Simulation summary

GGA-PBEsol gives tetragonal Ag5Ni2RuTi2 (P4/mmm) a bulk modulus K of 144 GPa.
MACE-MPA-0+D3(BJ) (machine-learned potential) gives trigonal Al4Ga3InSe8 (P3m1) a volume of 25 Å³/atom.
r2SCAN+SOC gives trigonal CuAg8Sb3 (P3m1) (remark: doubtful) a DOS within ~0.4 eV of EF of 0.345 states/eV per atom.
HSE06+D3(BJ) gives monoclinic C4H3Cl2NS (P21/c) (P = 3 GPa) a calculated minimum direct energy gap of 3.902 eV and a reciprocal of the direction-averaged inverse hole effective mass of 1.863 mₑ.